{"formula": "C7H4EuO5P", "sg": "Pna21", "xc": "r2SCAN+rVV10", "local magnetic moment on Eu [Bohr magnetons]": 5.94}
{"formula": "C10H6Cl3NO2S", "sg": "P-1", "xc": "r2SCAN+rVV10", "E_form [eV per atom]": -0.16}
{"formula": "RhCaBa3O6", "sg": "R-3c", "xc": "DFT-r2SCAN", "local magnetic moment on Rh [Bohr magnetons]": 0.54}
{"formula": "CdNaSb", "sg": "Pnma", "xc": "DFT-HSE06", "calculated energy band gap [eV]": 0.62}